Simulation summary

zinc-blende BN, Cr dopant on a B site (Cr$_{B}$), charge -2, spin 5/2, about Td symmetry, nucleus: N with 4 B at 1.55 to 1.59 Å, 3.0 Å from the atom with the most spin, mean of 12 alike / HSE06 / integrated p spin density inside the atomic PAW sphere 0.004 electrons
wurtzite AlN (space group P63mc), Be on Al's site next to Ti on Al's site, charge +1, spin 1/2, about Cs symmetry, nucleus: N with 4 Al at 1.89 Å, 2.89 Å from the atom with the most spin / HSE06 / integrated p spin density inside the atomic PAW sphere 0.032 electrons
alpha-quartz SiO$_2$, defect pair of a S dopant on an O site and a Zr dopant on a Si site (S$_{O}$–Zr$_{Si}$), charge +1, spin 1/2, about C1 symmetry, nucleus: O with 1 Si at 1.61 Å and 1 Zr at 1.90 Å, 2.91 Å from the atom with the most spin / HSE06 / integrated p spin density inside the atomic PAW sphere 0.013 electrons
α-Al$_2$O$_3$, defect pair of a Ca dopant on an Al site and a Hf dopant on an Al site (Ca$_{Al}$–Hf$_{Al}$), charge +1, spin 1/2, about C1 symmetry, nucleus: O with 4 Al at 1.87 to 2.18 Å and 1 O at 2.12 Å, with the most spin / HSE06 / integrated p spin density inside the atomic PAW sphere 0.415 electrons